First-principles data

We ran r²SCAN on YRh6SnB2 [No. 225] and found that its net magnetic moment is 0.0 μB per atom.